DFT results

crystal  space group  method  remark  E_form [eV per atom]  expt.
SrMoO4  Cmcm  r2SCAN  -  -2.71  SrMoO4 (I41/a): formation enthalpy = -370 kcal/mol (298 K)
Ga2H6Sr  #160  HSE06+D3(BJ)  -  -0.05  -
O6ScSr2Ta  #148  SevenNet-0+D3(BJ) (machine-learned potential)  -  -3.34  -
Si8TaW3  #123  HSE06  doubtful: it includes the strain energy of another functional's geometry  -0.38  -